First-principles data

compound; symmetry; functional; result
tetragonal tungsten bronze Nb5Ba3O15; -; r2SCAN; "nearest-neighbour bond length d(Nb–O) 1.96 Å; nearest-neighbour bond length d(Ba–O) 2.80 Å"
NiCrP; P-62m, No. 189; r2SCAN; "nearest-neighbour bond length d(Ni–P) 2.25 Å; nearest-neighbour bond length d(Cr–P) 2.40 Å"
Al2CaTe4; P4/nbm, No. 125; r2SCAN+rVV10; "nearest-neighbour bond length d(Al–Te) 2.62 Å; nearest-neighbour bond length d(Ca–Te) 3.41 Å"
Cs2SiAs2; Ibam, No. 72; r2SCAN+rVV10; "nearest-neighbour bond length d(Si–As) 2.39 Å; nearest-neighbour bond length d(Cs–As) 3.58 Å"